Computed values

According to DFT (PBE), a neutral vacant Ge site (Va_Ge) (next to 4 Si) in trigonal GeSi2 (space group P3m1) (germanium-rich, 36 atoms/cell) (remark: doubtful: it includes the strain energy of another functional's geometry) has a defect formation energy of 1.20 eV.

At the vdW-DF-C09 level, a neutral Li interstitial defect (Li_i) in tetragonal CuO (space group P42/mmc) (copper-rich, 32 atoms/cell) (remark: doubtful: it includes the strain energy of another functional's geometry) shows a defect formation energy of -0.72 eV.

According to DFT (PBE), a neutral vacant Al site (Va_Al) (next to 1 As and 3 Sb) in trigonal Al3PAsSb (space group P3m1) (24-atom supercell, elemental reference states) (remark: doubtful) has a defect formation energy of 1.93 eV.

According to DFT (PBEsol), a neutral vacant Te site (Va_Te) in cubic PdTe2 (space group Pa-3) (tellurium-rich, 24 atoms/cell) (remark: doubtful) has a defect formation energy of 1.76 eV.

According to MACE-MPA-0 (machine-learned potential), a neutral vacant Ga site (Va_Ga) (site 1 of 2) in tetragonal CdGa2GeN4 (space group I-4) (32-atom supercell, elemental reference states) has a defect formation energy of 5.98 eV.

At the RPBE level, a neutral In vacancy in InAlP2 (space group P-4m2) (32-atom cell, from the pure elements) (remark: doubtful: it includes the strain energy of another functional's geometry) shows a defect formation energy of 3.60 eV.

According to DFT (PBEsol), a neutral vacant Ta site (Va_Ta) in orthorhombic TiTaSi4 (space group Amm2) (30-atom supercell, elemental reference states) has a defect formation energy of 1.16 eV.

According to DFT (r2SCAN), a neutral vacant N site (Va_N) (site 3 of 4) in monoclinic B3N2P (space group Cm) (36-atom supercell, elemental reference states) (remark: doubtful: it includes the strain energy of another functional's geometry) has a defect formation energy of 3.21 eV.

According to DFT (LDA), a neutral vacant Te site (Va_Te) (next to 3 W) in hexagonal WMoTe4 (space group P-6m2) (24-atom supercell, elemental reference states) (remark: doubtful: it includes the strain energy of another functional's geometry) has a defect formation energy of 3.16 eV.

At the DFT (PBEsol) level, a neutral vacant Zn site (Va_Zn) in orthorhombic ZnS (space group Imm2) ((110) biaxial strain ε = +0.75%, 32-atom cell, Zn-rich limit) shows a defect formation energy of 4.13 eV.

At the MACE-MPA-0 (machine-learned potential) level, a neutral B self-interstitial (B_i) in orthorhombic Al2GaBNP3 (space group Amm2) (32-atom supercell, elemental reference states) shows a defect formation energy of 0.85 eV.

At the PET-OMAD-S (machine-learned potential) level, a neutral vacant N site (Va_N) (next to 1 Hf and 5 Ti) in tetragonal Hf2Ti3N5 (space group I4/mmm) (50-atom supercell, elemental reference states) shows a defect formation energy of 2.78 eV.

According to DFT (PBEsol), a neutral vacant Cr site (Va_Cr) in hexagonal MoCrC2 (space group P63/mmc) (32-atom supercell, elemental reference states) has a defect formation energy of 6.02 eV.

According to AM05, a neutral vacant Ga site (Va_Ga) (site 1 of 2) in monoclinic Ga2Se3 (gallium-rich, 30 atoms/cell) (remark: doubtful: it includes the strain energy of another functional's geometry) has a defect formation energy of 2.82 eV.

According to DFT (r2SCAN), a neutral As vacancy (site 5 of 5) in Ba7Ga4As9 (space group Pmmn) (40-atom cell, from the pure elements) (remark: doubtful: it includes the strain energy of another functional's geometry) has a defect formation energy of 2.05 eV.

At the DFT (PBE) level, a neutral Cu vacancy in ZrCuSiAs (space group P4/nmm) (32-atom cell, from the pure elements) shows a defect formation energy of 0.01 eV.

According to DFT (LDA), a neutral Zr-on-Ti antisite defect (Zr_Ti) (site 1 of 2) in orthorhombic ZrTi3O8 (space group Cmmm) (48-atom supercell, elemental reference states) has a defect formation energy of -0.86 eV.

At the MACE-MPA-0 (machine-learned potential) level, a neutral Mg-on-Zn antisite defect (Mg_Zn) in trigonal MgZnO2 (space group P3m1) (36-atom supercell, elemental reference states) shows a defect formation energy of -2.39 eV.

At the PET-OMat-S (machine-learned potential) level, a neutral vacant Se site (Va_Se) (site 3 of 3) in trigonal Mg6S2Se3Te (space group P3m1) (48-atom supercell, elemental reference states) shows a defect formation energy of 4.11 eV.

According to SevenNet-l3i5 (machine-learned potential), a neutral As vacancy in In2AlP2As (space group Imm2) (30-atom cell, from the pure elements) has a defect formation energy of 3.17 eV.

At the DFT (r2SCAN) level, a neutral vacant O site (Va_O) (site 6 of 8) in monoclinic CaCdBi4O12 (space group Pm) (36-atom supercell, elemental reference states) (remark: doubtful: it includes the strain energy of another functional's geometry) shows a defect formation energy of 1.18 eV.

At the DFT (PBE) level, a neutral H interstitial defect (H_i) in tetragonal Ag2CdO4 (space group I41/amd) (28-atom supercell, elemental reference states) shows a defect formation energy of -1.03 eV.

At the DFT (r2SCAN) level, a neutral vacant Ti site (Va_Ti) (site 2 of 2) in orthorhombic NbTi3O8 (space group Cmmm) (24-atom supercell, elemental reference states) shows a defect formation energy of 10.08 eV.

According to MS2, a neutral vacant Na site (Va_Na) (10-fold site) in tetragonal Na4MnN2S (space group P4/mmm) (32-atom supercell, elemental reference states) (remark: doubtful: it includes the strain energy of another functional's geometry) has a defect formation energy of -1.02 eV.

At the DFT (PBE) level, a neutral Li interstitial defect (Li_i) in cubic Gd2O3 (gadolinium-rich, 40 atoms/cell) shows a defect formation energy of 0.83 eV.

At the DFT (r2SCAN) level, a neutral B interstitial defect (B_i) in monoclinic Ti3PtSi4 (space group Pm) (32-atom supercell, elemental reference states) (remark: doubtful: it includes the strain energy of another functional's geometry) shows a defect formation energy of 0.67 eV.

According to DFT (LDA), a neutral vacant O site (Va_O) in cassiterite (SnO2) (tin-rich, 24 atoms/cell) has a defect formation energy of 1.71 eV.

According to DFT (LDA), a neutral Si vacancy (next to 1 Ge, 3 Mo, 2 Nb and 4 Si) in Nb2Mo2Ge3Si5 (space group Amm2) (36-atom cell, from the pure elements) (remark: doubtful: it includes the strain energy of another functional's geometry) has a defect formation energy of 3.39 eV.

According to DFT (PBE), a neutral vacant O site (Va_O) (next to 2 Ir and 1 W) in orthorhombic IrWO5 (space group Amm2) (28-atom supercell, elemental reference states) (remark: doubtful: it includes the strain energy of another functional's geometry) has a defect formation energy of 2.18 eV.

At the PET-OMat-S (machine-learned potential) level, a neutral vacant I site (Va_I) (next to 1 Zr) in rhombohedral Cs4HfZrI12 (space group R-3m) (36-atom supercell, elemental reference states) shows a defect formation energy of 1.87 eV.

According to DFT (PBE), a neutral vacant Ga site (Va_Ga) in rhombohedral InGaCuO4 (space group R3m) (28-atom supercell, elemental reference states) has a defect formation energy of 4.36 eV.

At the DFT (PBEsol) level, a neutral vacant Te site (Va_Te) in a sheet of TiSTe (biaxial strain ε_∥ = +3%, cell size 36 atoms, pure-element references) shows a defect formation energy of 1.60 eV.